Ni(dmap)2 + CH3 → Ni(CH3N(CH3)CH2CH(CH2)O)(dmap) + CH4 in the gas phase, dmap: 1-dimethylamino-2-propoxide by ωB97X-D3(BJ) => net atomic charge of Ni in the first product by Hirshfeld partitioning 0.17 e, length of the new carbon–hydrogen bond in the second reaction product 1.10 Å, MBO of the newly formed C–H bond in product 2 1.00, Hirshfeld charge on C in the second product -0.17 e